First-principles data

GGA-PBEsol run on hcp cadmium (P63/mmc, no. 194), (10-10) surface plane, d_slab = 15.2 Å finished: ⟨dNN⟩ = 2.933 Å, separation of the film's two opposite outermost atomic planes = 13.07 Å, closest atom–atom distance = 2.933 Å
GGA-PBEsol run on indium, thin (111)-oriented layer, around 9 angstroms thick, outermost indium swapped out for silver finished: ⟨dNN⟩ = 2.920 Å, vertical distance between the top and bottom atoms = 6.066 Å, shortest interatomic distance between a substituted site and the remainder of the film = 2.731 Å
GGA-PBEsol run on ordered Mg0.5Zn0.5Se, thin (11-20)-oriented layer, around 8 angstroms thick, outermost selenium swapped out for oxygen finished: ⟨dNN⟩ = 2.171 Å, vertical distance between the top and bottom atoms = 6.164 Å, shortest interatomic distance between a substituted site and the remainder of the film = 1.883 Å
GGA-PBE run on WMo3 (R-3m), (0001) surface, 3.7 Å film finished: ⟨dNN⟩ = 2.465 Å, separation of the film's two opposite outermost atomic planes = 2.409 Å, closest atom–atom distance = 2.300 Å
GGA-PBEsol run on Mg2PdZn (P4/mmm, no. 123), (110) surface plane, d_slab = 9.1 Å finished: ⟨dNN⟩ = 2.712 Å, separation of the film's two opposite outermost atomic planes = 7.020 Å, closest atom–atom distance = 2.632 Å
GGA-PBE run on tetragonal WSi2 (I4/mmm), (001) surface, 11.8 Å film finished: ⟨dNN⟩ = 2.578 Å, separation of the film's two opposite outermost atomic planes = 10.36 Å, closest atom–atom distance = 2.551 Å
GGA-PBEsol run on W6C5 (C2/m, no. 12), (010) surface plane, d_slab = 4.6 Å finished: ⟨dNN⟩ = 2.122 Å, separation of the film's two opposite outermost atomic planes = 3.122 Å, closest atom–atom distance = 2.089 Å
GGA-PBE run on SnGeO4 (P-421m), (100) surface, 7.0 Å film finished: ⟨dNN⟩ = 1.908 Å, separation of the film's two opposite outermost atomic planes = 6.778 Å, closest atom–atom distance = 1.822 Å
GGA-PBEsol run on SrLa, thin (11-20)-oriented layer, around 12 angstroms thick, outermost strontium swapped out for calcium finished: ⟨dNN⟩ = 3.515 Å, vertical distance between the top and bottom atoms = 9.863 Å, shortest interatomic distance between a substituted site and the remainder of the film = 3.828 Å
rev-vdW-DF2 run on MoSeTe (P-3m1, no. 164), 2D form, thickness of 3 layers finished: ⟨dNN⟩ = 2.612 Å, vertical distance between the top and bottom atoms = 17.12 Å, average layer spacing d_avg = 6.812 Å
GGA-PBEsol run on FeNiCu (P3m1, no. 156), (11-20) surface plane, d_slab = 5.0 Å finished: ⟨dNN⟩ = 2.385 Å, separation of the film's two opposite outermost atomic planes = 3.605 Å, closest atom–atom distance = 2.366 Å
LDA run on ordered Zr0.2Ti0.8N (I4/mmm, no. 139), (110) surface plane, d_slab = 4.3 Å finished: ⟨dNN⟩ = 2.044 Å, separation of the film's two opposite outermost atomic planes = 2.204 Å, closest atom–atom distance = 2.014 Å
GGA-PBE run on Hf2TiN3 (P-3m1), (10-10) surface, 8.2 Å film finished: ⟨dNN⟩ = 2.086 Å, separation of the film's two opposite outermost atomic planes = 7.006 Å, closest atom–atom distance = 1.924 Å
PBE+D3(BJ) run on ordered W0.5Mo0.5Te2 (Pmn21, no. 31), 2D form, thickness of 2 layers finished: ⟨dNN⟩ = 2.734 Å, vertical distance between the top and bottom atoms = 10.95 Å, average layer spacing d_avg = 6.804 Å
GGA-PBEsol run on nickel trialuminide (R-3m, no. 166), (11-20) surface plane, d_slab = 7.1 Å finished: ⟨dNN⟩ = 2.477 Å, separation of the film's two opposite outermost atomic planes = 5.652 Å, closest atom–atom distance = 2.315 Å
r2SCAN+D3(BJ) run on HfPt3Se4Te4 (P3m1, no. 156), 2D form, 1-layer finished: ⟨dNN⟩ = 2.597 Å, vertical distance between the top and bottom atoms = 3.014 Å, unit-cell edge length a = 7.626 Å